{"formula": "baddeleyite-type hafnium dioxide", "case": "Mo_Hf, M_tot = 1 μ_B at q = -3, M_tot = 0 μ_B at q = -4, metastable state at q = -3", "xc": "HSE", "remark": "one charge is never the lowest (negative U); such barriers missed their lab check, and real ones can be far lower", "classical electron trapping barrier from configuration-coordinate potential energy curves, defect charge -3 before capture [eV]": 0.17, "Marcus electron-capture barrier, q = -3 [eV]": 0.17}